crystal & symmetry & functional & bulk modulus [GPa] & experiment \\
\hline
palladseite (Pd₁₇Se₁₅) & - & DFT (LDA) & 129 & - \\
BaNbTcO₇ & #148 & DFT (r2SCAN) & 67 & - \\
Ca6AlSi2 & Pnma & DFT (r2SCAN) & 34 & - \\
TiSnMoO₇ & #14 & r²SCAN+rVV10 & 99 & - \\
La2OTe2 & P21/c & DFT (r2SCAN) & 40 & - \\
In₂AlN₃ & #119 & r²SCAN+rVV10 & 164 & - \\
K₈Sc₉Zr₁₈O₁₈N₁₈ & #8 & DFT (r2SCAN) & 151 & - \\
Ba₂La₃Zn₄ & #139 & r²SCAN+rVV10 & 31 & - \\
AgFeW₂O₈ & #13 & r²SCAN+U & 119 & - \\
In₄SnSe₂S₆ & #8 & r²SCAN+rVV10 & 58 & - \\
Li₆O₂Te & #227 & DFT (r2SCAN) & 48 & - \\
Cs₂NaYH₃F₃ & #123 & DFT (r2SCAN) & 27 & - \\
Nb₄CoGa & #6 & DFT (r2SCAN) & 178 & - \\
CuIn4Nb5O20 & P-1 & DFT (r2SCAN) & 160 & - \\
Cu9Al & Pbcm & DFT (r2SCAN) & 152 & - \\
Hg₂ZnBr₂Cl₂ & #5 & r²SCAN+rVV10 & 20 & - \\
U₄Zr₅C₉ & #139 & DFT (r2SCAN) & 210 & - \\
SrAl2Te4 & I422 & r²SCAN+rVV10 & 29 & - \\
CsMgSb & P4/nmm & r²SCAN+rVV10 & 22 & - \\
LiCa₃RuO₆ & #167 & DFT (r2SCAN) & 114 & - \\
La₄Os₂Si₂SbO₂Br & #129 & r²SCAN+rVV10 & 79 & - \\
LiMg2AlO4 & Pmc21 & DFT (r2SCAN) & 166 & - \\
Ta₂Nb₃Ni₁₇TlSb₂ & #123 & DFT (r2SCAN) & 103 & - \\
Cs₂AgVTe₄ & #70 & r²SCAN+rVV10 & 16 & - \\
SrZr₄N₅ & #12 & DFT-PBEsol & 211 & - \\
PrN₂ & #15 & DFT (r2SCAN) & 109 & - \\
WO3 & P-3 & DFT (r2SCAN) & 68 & WO3 (P21/c): bulk modulus 27 GPa \\
Sc2Zr2GeS8 & C2/m & DFT (r2SCAN) & 46 & - \\
PtV₂O₆ & #15 & DFT (r2SCAN) & 66 & - \\
Li₂SrB₁₄ & #127 & DFT (r2SCAN) & 154 & - \\
ScVGe & #129 & DFT (r2SCAN) & 121 & - \\
GdAg₈In₇Te₁₂Se₄ & #1 & r²SCAN+rVV10 & 43 & - \\